Computed values

Crystal  Space group  System  Method  Remark  Result
4H-silicon carbide  P6_3mc  mercury replacing silicon, lowest formation energy configuration for each q  DD-r2SCAN  not checked against measurements  transition level above valence band (-1/-2) 1.81 eV; pressure coefficient of the transition level's height above the valence band (-1/-2) 5 meV/GPa; pressure coefficient of the transition level's depth below the conduction band (-1/-2) -2 meV/GPa
GaAs:Zn (F-43m, N_Zn = 8.1×10²⁰ cm⁻³, 3.7% of Ga sites)  -  neutral dopants in a periodic supercell, undoped r2SCAN lattice parameters, without SOC  HSE06 on r2SCAN geometries  not checked against measurements  Fermi level below the valence band edge 0.262 eV; Fermi level below the conduction band edge 1.520 eV
titanium monosilicide (TiSi)  Pnma  freestanding 0.33-nm-thick (100)-oriented thin film, atomic layers: 4, termination: Ti on Si (both surfaces), as-cut outer layer spacing: 0.86 Å, temperature: 300 K, current direction: [010], projection: atomic spheres  r2SCAN  very sensitive to the Fermi level  share of the ballistic conductance (layer 1 from the top, Ti) 47.2 %; share of the ballistic conductance (layer 2 from the top, Si) 2.8 %
a free-standing (110) film of 6 cation layers cut from tetragonal (P42/nmc) HfO2  -  indexed on a 3.6 × 3.6 × 5.2 Å cell, at -3% biaxial strain, bare  HSE06 on r2SCAN+rVV10 geometries  not checked against measurements; it may have no barrier to the lower form; only metastable  surface energy (mean of both faces, relative to the equally strained crystal) 1.61 J/m2; energy relative to the bulk monoclinic (P21/c) phase without strain 665.4 meV per cation; magnitude of the difference between its faces' vacuum levels 0.01 eV
F/NH-terminated β-Si3N4(0001) (6.0 F/nm², 6.0 NH/nm²)  -  etch step (*N)2(*NH)SiF + HCl(g) → (*N)2SiClF···*NH2 (HCl adding across the Si-N back bond (to *NH)), 1.50 nm² surface cell  HSE06-D3(BJ)//r2SCAN+rVV10 with a CCSD(T) cluster correction  not checked against measurements  adsorption energy before reaction (negative if bound) -0.26 eV; reaction energy (from the separated reactants to the product) 0.95 eV
polar orthorhombic (Pca21) ZrO2 with Ca on 3.12% of the cation sites and compensating vacancies on 1.56% of the O sites  -  (111) thin film, in-plane biaxial strain 0%, one Zr31CaO63 quasirandom supercell, homogeneous ferroelectric switching with the path passing through the tetragonal polymorph  r2SCAN  not checked against measurements  switching barrier 31.8 meV per formula unit; energy of the reversed state relative to the start, with the dopants left in place 13.5 meV per formula unit; spontaneous polarization (half the charge switched along c) 46.8 μC/cm²
SiHCl2 adsorbed on Si-terminated CoSi2(111) precovered with 6.3 CH2CHCH2 per nm²  -  1.12 nm² cell  rev-vdW-DF2  the surface itself rearranges; an adsorbed state may be short-lived; the search may have missed a lower arrangement of the layer  net Bader charge on the adsorbate -0.07 e; work function change on adsorption 0.50 eV; highest harmonic wavenumber of the adsorbate 2037 cm-1
Mn at the Σ7 (321)[-111] symmetric tilt grain boundary in fcc Ir  -  substituting for Ir, 3.62 solute atoms per nm²  r2SCAN + Landauer transport  this method missed its lab check on pure metals' clean boundaries; what a magnetic solute adds depends strongly on the functional; may not be converged  specific resistance added to the clean boundary's 0.158 fΩ m²; specific resistance 0.913 fΩ m²; mean electron reflection probability 64.7 %; Landauer conductance per area 0.7078 ×10¹⁵ S/m²
free-standing HfO2 slab (parent phase: monoclinic P21/c, orientation: (-111), cation layers: 6)  -  bare, doped with 1 Al for Hf and 1 interstitial H per 44 Å² cell, dopants in the outermost cation layer  r2SCAN+rVV10  not checked against measurements; the k-mesh can miss a band edge  ionisation energy (face near the dopants) 6.55 eV; ionisation energy (far face) 6.85 eV; electron affinity (face near the dopants) 2.37 eV; electron affinity (far face) 2.66 eV; calculated band gap (counting any surface states) 4.19 eV
decomposition of SiBr3CH3* into SiBr3* + CH3* on the Si-terminated (021) facet of TiSi2 in the C49 structure (cell axes a < c < b)  -  -  RPBE//rev-vdW-DF2  the reactant is unbound in this method, so this means little  activation barrier from the adsorbed reactant 1.83 eV
second transition state in the aqueous cleavage of the Ga-As bond of Ga(OH)2(H2O)-AsH2 (a cluster model of GaAs) by acid hydrolysis with H3O⁺  -  3 further explicit waters, etchant at 1 mol/L, hydrolysis; at this point: Ga-As breaks  ωB97M-V/SMD//B3LYP-D4  -  Ga-As Wiberg bond order (bond to the leaving group) 0.17; intrinsic atomic orbital charge on the central Ga 1.37 e; intrinsic atomic orbital charge on the leaving As 0.17 e
unsaturated bond on a Ge atom bonded to three other Ge atoms, close to the interface of GeO2 on Ge(001)  -  1.5 Å into the Ge from interface 2, total charge 0, reaction: Ge• + H2 → Ge-H + H  r2SCAN+rVV10  one path at one site in one model; the released atom ends up bonded, not free; not checked against measurements  forward barrier 1.31 eV
reactant complex of the gas-phase ligand exchange Si(CH3)3(N(CH3)2) + SiH2Cl2 → SiCl(CH3)2(N(CH3)2) + SiH2ClCH3  -  spin multiplicity 1  PBE0-D3(BJ)//ωB97X-D3(BJ)  not checked against measurements  enthalpy at 298 K relative to the separated reactants -21.6 kJ/mol
rhodium (Rh)  Fm-3m  suspended 0.8 nm diameter [111]-oriented nanowire, periodic cell containing 24 atoms  r2SCAN  magnetic here, unlike the bulk, perhaps spuriously  density of states at the Fermi level 1.13 states/(eV atom)
the Σ51 (117)[1-10] symmetric tilt grain boundary in CsCl-type RuAl  -  -  r2SCAN + Landauer transport  this method missed its lab check on pure metals' clean boundaries  specific resistance 0.678 fΩ m²; mean electron reflection probability 46.6 %; Landauer conductance per area 0.6868 ×10¹⁵ S/m²
hydrogenated amorphous silicon, with 10% H (modelled as H12Si108)  -  reaction Si-H + HF → Si-F + H2 of one molecule with one Si-H bond, mean over 3 typical bonds  PBE0-D3(BJ) on r2SCAN+rVV10 geometries  barely checked against measurements; a learned potential made the glass; probably about 0.2 eV too low, to judge by coupled cluster on molecules  activation barrier (from the molecule's lowest state beside the bond) 1.48 eV
inward hopping of C at the Si termination of PtSi(011)  -  axes b < a < c, 1.3 C atoms/nm², from its most stable site on the surface to that up to 2.37 Å deep  BEEF-vdW on rescaled rev-vdW-DF2 geometries  not checked against measurements; the saddle leads to a state with a displaced host atom  overall barrier (without zero-point energy) 1.31 eV
gaseous GeF4(NMe3)  -  -  PBE0-D3(BJ)  -  Ge-F distance (centre to ligand) 1.728 Å; Ge-N distance (centre to ligand) 2.131 Å; intrinsic atomic orbital charge on the central Ge 1.89 e; Bader charge on the central Ge 2.68 e
dicobalt hexacarbonyl tert-butylacetylene adsorbed on bare W(110)  -  molecular adsorbate, areal density 0.67 nm⁻²  vdW-DF2  the same calculation in r2SCAN+rVV10 missed its lab check; partly dissociated, with a bond stretched by over 18%  adsorption energy (negative if bound) -3.70 eV
amorphous In-Ga-Zn oxide (In:Ga:Zn = 4:2:3)  -  O atom (bonded to 2 In and 2 Zn; 3.18 Å from the defect) at an O vacancy (charge 0; the missing O was bonded to 1 In, 1 Ga and 2 Zn; nearest metals Ga at 1.7 Å, Zn at 1.9 Å, Zn at 2.0 Å, In at 2.9 Å and Ga at 3.2 Å)  HSE06 on r2SCAN geometries  such values missed their lab check; a learned potential made the glass  quadrupole coupling C_Q of ¹⁷O 2.68 MHz
zinc-blende aluminum arsenide  F-43m  interstitial copper diffusion, path: the lowest for long-range travel, charge +1  r2SCAN  not checked against measurements  migration barrier 0.38 eV; migration volume (positive if pressure raises the barrier) -0.7 Å³; slope of the migration barrier with tensile biaxial strain in the (001) plane 4 meV/%; slope of the migration barrier with tensile strain under uniaxial stress along [110] (minimum over orientations) 1 meV/%; slope of the migration barrier with tensile strain under uniaxial stress along [110] (maximum over orientations) 3 meV/%
addition reaction MoO2I2 + H2 → MoH(O)(OH)I2 in the gas phase  -  -  ωB97X-D3(BJ)  -  H-H distance (broken bond, in the product) 3.64 Å; H-H Mayer bond order (broken bond, in the product) 0.00; Mo-H distance (new bond in the product) 1.66 Å; Mo-H Mayer bond order (new bond in the product) 0.87; H-O distance (new bond in the product) 0.97 Å; H-O Mayer bond order (new bond in the product) 0.94
β-gallium oxide  -  hafnium replacing gallium, octahedral Ga site, +1 charge state, free-carrier scattering neglected, defect concentration 1×10²⁰ cm⁻³, directionally averaged  PBEsol (partly with r2SCAN force constants) + T-matrix and Boltzmann transport  the same calculation in r2SCAN missed its lab check on dopants that give free carriers; the defect's scattering is probably a little low  lattice thermal conductivity at 300 K (with only the defect's force-constant change) 15.5 W/(m K)
bare Ge(100) p(2×2) surface with tilted dimers  -  As atom (in AsH2; bonded to 2 H, and to Ge of the surface) of reacted AsH3 (split into AsH2 (on Ge) and H (on Ge)), surface coverage 0.78 nm⁻²  HSE06 ΔSCF on r2SCAN+rVV10 geometries  not checked against measurements; other products may be lower  core-level As 3d5/2 binding-energy shift (relative to As bonded to 3 H in gaseous AsH3) -2.88 eV